## activated complex in the gas-phase protolytic reaction between Ti(CH3O)2I2 and CH3OH that yields Ti(CH3O)3I and HI, singlet pathway
ωB97X-D3(BJ) results
magnitude of ν_imag: 636 cm^-1
Hirshfeld partial charge summed over the first reactant's atoms: -0.06 e

## hydroxylated anatase TiO2(001) surface (4.7 terminal OH/nm²), Cl atom (bonded to 2 F, and to O of the surface) of intact adsorbed ClF3, coverage 0.78 × 10¹⁴ cm⁻²
r2SCAN ΔSCF on r2SCAN+rVV10 geometries results
remark: not checked against measurements; the real surface's full reconstruction is left out; partly dissociated, with a bond stretched by over 18%; less sure, as electrons probably drifted into a level that the hole pulls down; functionals disagree widely
Cl 2p3/2 core-level shift with respect to Cl bound to 3 F atoms in gaseous ClF3: -3.96 eV
Cl 2p3/2 BE shift due to final-state effects, referenced to Cl with 3 bonded F neighbors in ClF3 vapor: -3.52 eV

## bare (0001) face of alpha-phase Al2O3, reaction AlCl3(PEt3)2* + 3 H* (on O) → Al vacancy holding 3 H + AlCl3(PEt3)2(g) at a top Al atom (originally bonded to 3 O), 1.37 nm² supercell
r2SCAN+rVV10 results
remark: not checked against measurements; a state may be metastable; crowded by its periodic images
desorption energy of the volatile etch product: 2.76 eV

## Al vacancy near the pseudomorphic Al0.5Ga0.5N/GaN(0001) interface, depth 4.1 Å in Al0.5Ga0.5N from interface 1, GaN Ga-face (0001) contacting Al0.5Ga0.5N, bonded to 4 N
HISS results
remark: one site in one model; the defect moves or rebonds away from this site; not converged with the cell's size; a broken-symmetry spin state; the same calculation in HSE06 missed its lab check
effective correlation energy U for defect charge q = +2: -0.90 eV

## additional cobalt atom in the amorphous MgSiO3 matrix, charge state q = -1, lowest-energy site per supercell, averaged over supercells
DFT (r2SCAN) results
remark: a learned potential made the glass
Bader effective charge of Co, positive for electron loss: 0.33 e
total spin moment M_tot: 2 Bohr magnetons

## gaseous TaCl2(OiPr)2, name: dichlorodiisopropoxotantalum
ωB97M-V//ωB97X-D3(BJ) results
remark: not checked against measurements
adiabatic electron affinity: 1.31 eV

## NiSi (space group Pnma), free-standing 1.11 nm thick (001) film, 16 atomic layers, both faces Si-terminated and cut 0.59 Å above the next Ni layer, with 5.9 N atoms/nm² adsorbed in an ordered layer on the top face, 300 K, current along [010]
DFT (r2SCAN) results
remark: not checked against measurements
ballistic conductance normalised to width: 8.79 G₀/nm
G_ballistic/A: 0.611 ×10¹⁵ S/m²
bulk-normalized ballistic conductance per area: 1.08
electrical conductivity normalized to the bulk value for the same constant relaxation time: 0.783
fraction of the adsorbate-free film's ballistic conductance along the same lattice direction: 1.17

## stibnite Sb2S3 (space group Pnma), interstitial H, in the growth that favours it most, with chemical potentials relative to the elements of -0.71 eV for H
r2SCAN+rVV10 with HSE06 band edges results
remark: a lower state may be missing; not checked against measurements
defect formation energy at the valence band maximum (q = +1): -0.08 eV
defect formation energy at the valence band maximum (q = -1): 2.48 eV
defect formation energy at mid-gap: 0.84 eV

## bare Mo(110) slab, C atom (bonded to H, C and 2 Co, and to 3 Mo of the surface) of intact adsorbed dicobalt hexacarbonyl tert-butylacetylene, coverage 0.65 × 10¹⁴ cm⁻²
r2SCAN ΔSCF on r2SCAN+rVV10 geometries results
remark: its lab check passed, but had no case like this; partly dissociated, with a bond stretched by over 18%
C 1s core-level binding energy relative to E_F (calibrated against one experimental peak): 284.29 eV

## chlorinated monoclinic HfO2(-111), with 9.2 Cl per nm², reaction Hf* + Cl* + H2O(g) → Hf(OH)* + HCl(g) at a top Hf atom (originally bonded to 4 O and 3 Cl), 1.31 nm² cell
HSE06-D3(BJ)//r2SCAN+rVV10 results
remark: not checked against measurements; a state may be metastable; includes the strain of a crowded layer; may include a rearrangement of the surface
reaction energy for uptake of the ligand: -0.93 eV

## H/Si(100)-(2×1) (1 H per dimer atom, then H → Br at 0.8 nm⁻²), recoil ejection of SiBr from the surface, kick along the outward normal to the group SiBr as a whole, which has 3 Si-Si bonds to the surface and whose Si lies 2.08 Å below the highest atom, 1.18 nm² cell at 0 K, one trajectory after a recoil of 19.06 eV, the departing fragment being the kicked atoms with any ligands that hung on them, less any that have broken away
r2SCAN molecular dynamics results
rise of the departing fragment at 72.03 fs: 3.52 Å
rise of the departing fragment at 85.81 fs: 4.07 Å
rise of the departing fragment at 98.13 fs: 4.55 Å

## N on Si's site near the interface of pseudomorphic Si0.75Ge0.25 on Si(001), site with 4 bonded Si neighbours, 7.2 Å into Si from interface 1
DFT (r2SCAN) results
remark: one site in one model; the same calculation in HSE06 missed its lab check
effective correlation energy U for defect charge q = 0: 0.49 eV

## hexagonal SiC (carborundum) (space group No. 186), C-site O at the C-core Frank partial dislocation of vacancy character, 4H, 1/4[0001] Burgers vector, ⟨11-20⟩ line, (0001) fault, lowest core configuration found, one defect per 12.3 Å of dislocation line
DFT (r2SCAN) results
shortest bond length of O at the dislocation core in the +1 charge state: 1.73 Å
q_Löwdin(O) at the dislocation core, defect charge q = +1: -0.72 e
Hirshfeld moment on the O atom at the dislocation core (q = +1): 0.03 Bohr magnetons
distance of the lowest-energy site from the dislocation core centre, charge state +1: 2.2 Å
excess Voronoi volume, in the undecorated dislocation core, of the lowest-energy site for defect charge +1: -8.8 %

## a-Al2O3/a-SiO2 stack, Al atom (bonded to 1 H at 1.56 Å and 3 O at 1.72 to 1.83 Å; bonded to the added H; 0.5 Å into the amorphous SiO2 from the interface) at interstitial H (charge -1; 1.4 Å into the amorphous SiO2 from the interface) in a stack
PBEsol ΔSCF on HSE06 geometries results
remark: atoms' shifts narrowly missed their lab check; one small model of the interface; the frozen core made Al's shifts 12% off in test molecules; not converged with the cell's size
Al 2p CLS vs. the same atom with the defect absent: -1.53 eV
contribution of initial-state effects to the aluminum 2p XPS shift compared with the same atom without the defect: -1.42 eV

## aqueous conversion of [Sr(C2H7O7P2)(H2O)7]⁺ (capped square antiprismatic, singlet, ligand bound by 2 phosphoryl O, protonated at alcohol O and phosphoryl O ×3) to [Sr(C2H7O7P2)(H2O)6]⁺ (dodecahedral, singlet, ligand bound by 1 alcohol OH and 1 phosphoryl O, protonated at coordinated alcohol O and phosphoryl O ×3), balanced by liquid water; ligand, in any protonation state: 1-hydroxyethane-1,1-diphosphonate
LC-ωPBE-D3(BJ)/SMD//B3LYP-D4 with no outer waters results
remark: not checked against measurements
standard ΔG at 25 °C: -18.8 kJ mol⁻¹

## an extra Zr atom in amorphous Ir45Ta55, relaxed from the largest voids, mean over sites
RPBE on r2SCAN geometries results
remark: not checked against measurements; a learned potential made the glass
solution energy with bulk zirconium as the reference state: 0.35 eV
E_sol at the saddle point of the easiest hop, referenced to bulk Zr: 1.79 eV